[DFT (r2SCAN)] ScCd2N (R-3m): theoretical band gap = 0.00 eV
[DFT (r2SCAN)] BiK2RbCs3As (P3m1), superlattice with 1/1 periodicity: volume = 48.2 Å³ per atom
[MACE-MPA-0 (machine-learned potential)] NiCoIr2Cr2 (P-1), superlattice with 2/2 periodicity: shear modulus (Hill average) = 125.0 GPa, Young's modulus (Hill average) = 320.8 GPa, Poisson's ratio (Hill average) = 0.283, longitudinal speed of sound in a polycrystal = 5.481 km/s, transverse speed of sound in a polycrystal = 3.013 km/s, elastic Debye temperature = 434.6 K
[TM] CsRbHfF4Br2 (Cm), 1 + 1 superlattice (remark: doubtful: it includes the strain energy of another functional's geometry): formation energy = -2.95 eV per atom